Computed values

β-TaON (P21/c) / BSE on r2SCAN / linear dichroism of the N K edge 1.30 Mb / depth of the N K edge's first peak under the conduction band by the Bethe-Salpeter equation -1.0 eV
Pd2In (Pnma), (013) surface / DFT (r2SCAN) / work function 4.63 eV